Task: estimate the r2SCAN meta-GGA result for the N_{O}–N_{O} complex in alpha-aluminum oxide in R3̄c (charge 0, atom: Al with 4 O at 1.80 to 2.19 Å and 2 N at 1.82 to 1.95 Å, 1.8 Å from the defect).
Answer: ground-state partial charge on aluminum from Bader analysis 2.48 e and Δq_Bader(Al) relative to the pristine bulk -0.03 e